{"formula": "a-HfO2 with OH coverage of 6.7 nm⁻²", "case": "C atom (in C8H25N4Sn; bonded to 3 H and N; one of 8 alike) of reacted Sn(NMe2)4 (turned into C8H25N4Sn (with H from the slab, on Hf and O)), coverage 0.84 per nm²", "xc": "PBEsol ΔSCF on r2SCAN+rVV10 geometries", "remark": "not checked against measurements; one small patch, and a learned potential made the glass; other products may be lower", "C 1s core-level shift (CLS) referenced to C with 3 H and one N as bonded neighbors in the isolated Sn(NMe2)4 molecule [eV]": -0.63}
{"formula": "the gas-phase reaction Pt(MeCp)(CH3)3 → Pt(CH3)3 + MeCp", "xc": "a collision-limit estimate on CCSD(T)//PBE0-D3(BJ) with Lindemann falloff", "remark": "not checked against measurements", "log10 of the upper limit to the rate constant in s⁻¹ at 300 °C in 100 Pa of N2": -7.9}
{"formula": "Zr + SH dissociation channel of the isolated Zr(SH) molecule", "xc": "CCSD(T)//ωB97X-D3(BJ)", "remark": "not checked against measurements; a ground state's spin is unsure; an atom's spin-orbit lowering may be too small; the neutral has a lower form", "bond cleavage energy at 0 K [eV]": 3.31}
{"formula": "alpha-aluminum oxide", "case": "vacancy-Si pair (Vac_Al–Si_Al), in its lowest form at each charge", "xc": "HSE06 hybrid DFT", "remark": "the supercell may bias an open shell's anisotropy; not checked against measurements", "gradient of formation energy against tensile biaxial strain, (001) plane, charge -1, p-type limit (EF at VBM) [meV/%]": 14, "rate of change of the formation energy with uniaxial-stress tensile strain along [100], q = -1, Fermi energy at the valence band edge, lowest value over orientations [meV/%]": -7, "max. dE_f/dε over orientations (uniaxial stress ∥ [100], tensile ε > 0, q = -1, EF = E_VBM) [meV/%]": 17}
{"formula": "cubic OsAl", "sg": "Pm-3m", "case": "randomly distributed substitutional Al on Os sites, 6.1 per 100 lattice sites, or 12% of the Os sites, atoms at rest, averaged over directions", "xc": "r2SCAN + Kubo-Greenwood on PBEsol geometries", "remark": "not checked against measurements; spin-orbit coupling, which is left out, would probably raise it", "ρ_res [micro-ohm cm]": 63.2, "ratio of residual resistivity ρ0 to defect content [μΩ cm per % of sites]": 10}
{"formula": "ScF3(100) slab at its fivefold-coordinated site", "case": "reaction Sc* + 3 F* + 2 CH3OH(g) → Sc vacancy + ScF(OCH3)2(g) + 2 HF(g) at a top Sc atom (originally bonded to 5 F), 1.62 nm² cell", "xc": "ωB97M-V//r2SCAN+rVV10", "remark": "r2SCAN+rVV10 missed its lab check on which materials etch; the vacancy's form may be peculiar to r2SCAN+rVV10", "ΔE_rxn per atom removed (overall reaction) [eV]": 6.47}
{"formula": "Ti5Si3", "sg": "P63/mcm", "case": "Au on Ti's site, the lowest of the inequivalent sites", "xc": "r2SCAN meta-GGA", "remark": "not checked against measurements", "Au impurity formation energy, referenced to bulk Au and bulk Ti [eV]": 1.46}
{"formula": "(2×2)-O_hcp/Ru(0001) at θ_O = 0.25", "case": "C atom (bonded to 3 H and B; C-B 1.64 Å) of intact adsorbed BMe3, coverage 0.99 per nm²", "xc": "PBEsol ΔSCF on r2SCAN+rVV10 geometries", "remark": "not checked against measurements", "core-level C 1s binding-energy shift (relative to C bonded to 3 H and B in gaseous BMe3, after adding the adsorbate-free surface's work function) [eV]": -1.96}